Simulation summary

With PBE, we obtain for the (10-10) surface plane of rhombohedral Nb2CO (R-3m) (film thickness 3.7 Å) a density of states within about 0.2 eV of the Fermi energy of 0.448 states/eV per atom.
With optB86b-vdW, we obtain for rhombohedral calcium nitride (Ca2N) (R-3m) a density of states within about 0.2 eV of the Fermi energy of 0.301 states/eV per atom and an average electron speed at the Fermi level of 4.606 10⁵ m/s.
Calculations on the (0 1 0) surface plane of orthorhombic titanium ruthenium oxide (TiRuO4) (Cmmm) (film thickness 13.3 Å) with PBE yield a density of states within about 0.2 eV of the Fermi energy of 0.510 states/eV per atom, a spin polarisation near the Fermi level of -19.19 % and a maximum spin magnetic moment on a single atom of 0.911 μ_B.
Calculations on the (1 0 0) surface plane of orthorhombic niobium tungsten oxide (NbWO4) (Cmmm) (film thickness 3.5 Å) with LDA yield a density of states within about 0.2 eV of the Fermi energy of 0.588 states/eV per atom.
With PBEsol, we obtain for the (1 1 0) surface plane of tetragonal Ti2CN (P4/mmm) (film thickness 10.6 Å) a density of states within about 0.2 eV of the Fermi energy of 0.306 states/eV per atom.
Calculations on tetragonal lanthanum platinum germanide (LaPtGe) (I41md) with PBEsol yield a density of states within about 0.2 eV of the Fermi energy of 0.652 states/eV per atom.
With PBE, we obtain for B33 ZrNi (Cmcm) a density of states within about 0.2 eV of the Fermi energy of 0.721 states/eV per atom and an average electron speed at the Fermi level of 3.025 10⁵ m/s.
With PW91, we obtain for the (0 1 0) surface plane of orthorhombic ordered Hf0.5Ti0.5N (Pmmn) (film thickness 8.8 Å) a density of states within about 0.2 eV of the Fermi energy of 0.445 states/eV per atom.
With PBEsol, we obtain for the (1 0 1) surface plane of tetragonal strontium nickel germanide (SrNi2Ge2) (I4/mmm) (film thickness 3.8 Å) a density of states within about 0.2 eV of the Fermi energy of 0.373 states/eV per atom.
With PBE, we obtain for the (1 0 0) surface plane of tetragonal WSi2 (I4/mmm) (film thickness 9.7 Å) a density of states within about 0.2 eV of the Fermi energy of 0.527 states/eV per atom.
With PBEsol, we obtain for the (0 1 0) surface plane of FeB-type YNi (film thickness 8.1 Å) a density of states within about 0.2 eV of the Fermi energy of 0.746 states/eV per atom.
With optB86b-vdW, we obtain for the (11-20) surface of millerite (NiS) (R3m) (4.7 Å film) a density of states within about 0.2 eV of the Fermi energy of 0.740 states/eV per atom.